Calculated properties

HfTaMoO6 (P-31c, no. 163) by r2SCAN+U and HSE06 => frequency of the strongest IR mode 281 cm^-1, maximum IR mode intensity 4547 km/mol, summed IR intensity ΣI_IR 10975 km/mol, maximum polar LO phonon wavenumber 712 cm^-1
Sr2Ca2P2O (I4/mmm, no. 139) by r2SCAN => max. phonon frequency 477 cm^-1, highest long-wavelength LO phonon frequency ωLO 456 cm^-1, average phonon wavenumber 197 cm^-1, Debye characteristic temperature from the first moment of the phonon spectrum 378 K, maximum phonon gap width Δω_max 33 cm^-1, ZPVE 36.6 meV atom⁻¹